Crystal & Space group & Case & Method & Remark & Energy of substitution [eV] \\
\hline
ScBr$_{3}$ (scandium bromide) & - & oxygen substituting for bromine (OBr) in a sheet, 1 in 24 & r2SCAN meta-GGA & - & 0.70 \\
tetragonal Ti-In compound Ti$_{2}$In & I4/mmm & zirconium substituting for titanium (ZrTi), 1 in 18 & DFT (PBEsol) & - & 0.16 \\
cubic Ta$_{3}$Al$_{2}$C (tantalum aluminum carbide) & P4$_{1}$32 & oxygen substituting for carbon (OC), 1 in 4 & mBEEF & - & -1.90 \\
monoclinic As$_{5}$In$_{6}$Sb & C2 & lead substituting for indium (PbIn) (next to 4 As), 1 in 24 & r2SCAN meta-GGA & doubtful: it includes the strain energy of another functional's geometry & 1.12 \\
δ-Al$_{3}$Pd$_{2}$ & - & arsenic substituting for aluminum (AsAl) (11-fold site), 1 in 27 & HSE06 hybrid DFT & - & 1.17 \\
TlP5 & Pmc21 & S substituting for P (site 4 of 8), 1 in 20 & TPSS & doubtful: it includes the strain energy of another functional's geometry & 0.38 \\
orthorhombic NbRhSi (niobium rhodium silicide) & Pnma & cobalt substituting for rhodium (CoRh), 1 in 8 & r2SCAN meta-GGA & - & 0.84 \\
SrMgPdAg & R3m & Pt substituting for Pd, 1 in 8 & MACE-MPA-0 (machine-learned potential) & - & -0.39 \\
monoclinic Au-Cu-Bi compound Au$_{8}$Cu$_{4}$Bi & C2/m & nickel substituting for gold (NiAu) (14-fold site), 1 in 16 & HSE06 hybrid DFT & - & 0.58 \\
SnCuAg2Se4 & I-4 & substitutional Co impurity at the Cu site (Co_Cu), 1/4 substitution & DFT-LDA & doubtful: it includes the strain energy of another functional's geometry & 0.38 \\
full-Heusler HfNi$_{2}$Sn & - & scandium substituting for hafnium (ScHf), 1 in 8 & r2SCAN+SOC & - & -0.35 \\
monoclinic PdCuTe$_{4}$ (palladium copper telluride) & P2/m & phosphorus substituting for tellurium (PTe) (next to 1 Cu and 2 Pd), 1 in 32 & DFT (PBEsol) & doubtful: this method may have relaxed the cell to another structure than the given one & 0.72 \\
hexagonal Ti-Pt-Cu-Al compound Ti$_{2}$PtCuAl$_{2}$ & P$\bar{6}$m2 & manganese substituting for titanium (MnTi), 1 in 16 & r2SCAN+rVV10 & doubtful: the cells may be in different spin or electronic states, so their differences needn't come from the stated change & -0.12 \\
rhombohedral Y-Pd-Ag-Ga compound Y$_{4}$PdAg$_{2}$Ga & R$\bar{3}$m & cadmium substituting for gallium (CdGa), 1 in 4 & r2SCAN meta-GGA & - & 0.62 \\
6R-TaS2 & R3m & Se substituting for Ta (site 2 of 2), 1 in 8 & MACE-MPA-0 (machine-learned potential) & doubtful: it includes the strain energy of another functional's geometry & 4.27 \\
tetragonal K$_{2}$HgSnSe$_{4}$ (potassium mercury tin selenide) & I$\bar{4}$2m & bismuth substituting for mercury (BiHg), 1 in 4 & DFT (PBEsol) & - & 0.73 \\
orthorhombic Ca-Mg-Pt compound CaMg$_{5}$Pt$_{6}$ & Cmmm & cadmium substituting for magnesium (CdMg) (site 2 of 3), 1 in 15 & DFT (PBEsol) & - & 0.71 \\
Zr2Ni2Si3 & P21/m & Ti substituting for Zr (9-fold site), 1 in 8 & BEEF-vdW & - & 0.98 \\
rhombohedral Ba-Mg-Au compound BaMg$_{2}$Au & R3m & cadmium substituting for gold (CdAu), 1 in 8 & DFT-LDA & doubtful: it includes the strain energy of another functional's geometry & 1.21 \\
Sr2RhGa & R3m & Li substituting for Ga, 1 in 7 & r2SCAN+SOC & doubtful: it includes the strain energy of another functional's geometry & 1.31 \\
Ti2C & Fd-3m & La substituting for Ti, 1 in 32 & DFT-LDA & doubtful: it includes the strain energy of another functional's geometry & 3.03 \\
hexagonal Mo-Ir-Rh compound Mo$_{2}$Ir$_{3}$Rh$_{3}$ & P$\bar{6}$m2 & platinum substituting for iridium (PtIr), 1 in 9 & AM05 & doubtful: it includes the strain energy of another functional's geometry & 0.19 \\
Rb2Sb2Al2O7 & P-3m1 & Cl substituting for O (5-fold site), 1 in 14 & HSE06 hybrid DFT & - & 2.85 \\
tetragonal LaAu$_{6}$Si$_{2}$ (lanthanum gold silicide) & P4/mmm & indium substituting for silicon (InSi), 1 in 8 & r2SCAN meta-GGA & - & 0.30 \\